Formula & System & Theory & Remark & ε_occ(H) − E_CBM, q = -1 [eV] \\
\hline
hydrogen interstitial (H_i) in amorphous Sn-Zn oxide with Sn:Zn = 2:1 & mean over 6 sites with 1 Sn around the site & hybrid DFT (HSE06) & a learned potential made the glass; probably too shallow; leaves out levels buried in the valence band & -1.79 \\